Computed values

Q: What does transition-state theory on rev-vdW-DF2//r2SCAN+rVV10 give for the reaction C7H5O* + H2 → benzaldehyde + H* at a full inhibitor layer of benzaldehyde (bound by benzaldehyde → C7H5O* + ½ H2; 2.5 per nm²) on bare Ru(0001) (1.57 nm² cell, gas at 10 Pa) (remark: r2SCAN+rVV10 missed its lab check on layers' densities and losses)?
A: The log10(k_−1/s⁻¹) for the reverse step at 250 °C is 6.9, the Arrhenius activation energy of the gaseous product's desorption step, 250 °C is 2.85 eV, the common logarithm of k$_{des}$ in s⁻¹ for the volatile product at 250 °C is -7.5 and the log10 of the reaction probability at 250 °C is -17.7.

Task: estimate the transition-state theory on optB88-vdW//r2SCAN+rVV10 result for the reaction [C6H9]* + RuO4 → [C6H9]O2RuO2* at a full inhibitor layer of 1-hexyne (bound by BuCCH → C6H9* + ½ H2; 5.6 per nm²) on bare TiN(100) (1.78 nm² cell, gas at 10 Pa) (remark: not checked against measurements; from a constrained structure, not a true saddle; its electronic state is in doubt; other bonds change too; the rate leaves out the wait in a deeper state, so may be far too fast; the top may be a constrained point on the way into the layer; with estimated vibrations).
Answer: log10(k_−1/s⁻¹) for the reverse step at 250 °C -33.4 and log10 of the reaction probability at 250 °C -0.1

Q: What does transition-state theory on rev-vdW-DF2//r2SCAN+rVV10 give for the reaction Ru(tmm)(CO)3 → Ru(tmm)(CO)2* + CO (Ru(tmm)(CO)3 = tricarbonyl(trimethylenemethane)ruthenium) on unpassivated a-HfO$_{2}$ slab without adsorbates (1.19 nm² slab cell, gas phase at 10 Pa) (remark: this method missed its lab check on sticking probabilities; one patch of a glass that a learned potential made)?
A: The log10(k_−1/s⁻¹) for the reverse step at 250 °C is 6.5 and the log10 of the reaction probability at 250 °C is -9.8.

Task: estimate the transition-state theory on r2SCAN+rVV10 result for the reaction C4H3S* + H2O → thiophene + OH* at a full inhibitor layer of thiophene (bound by thiophene → C4H3S* + ½ H2; 4.7 per nm²) on pristine Cu(111) (1.48 nm² slab cell, gas phase at 10 Pa) (remark: this method missed its lab check on layers' densities and losses; a higher saddle may lie on the way; the reference surface relaxed to a lower form; the surface rearranged as it relaxed).
Answer: log10(k_−1/s⁻¹) for the reverse step at 250 °C -0.3 and log10 of the reaction probability at 250 °C -9.2

Q: What does transition-state theory on rev-vdW-DF2//r2SCAN+rVV10 give for the reaction Hf(NMe2)4 → C8H23HfN4* + H* (by C-H scission; Hf(NMe2)4 = tetrakis(dimethylamido)hafnium) at a full inhibitor layer of (tert-butyl)(dimethylamino)dimethylsilane (bound by SiMe2(tBu)(NMe2) → SiC8H20N* + ½ H2; 2.0 per nm²) on pristine W(110) (1.48 nm² slab cell, gas phase at 10 Pa) (remark: not checked against measurements; a product has no bond to the surface, and might desorb; the inhibitors move aside, over an unknown barrier; with estimated vibrations)?
A: The log10(k_−1/s⁻¹) for the reverse step at 250 °C is 8.2.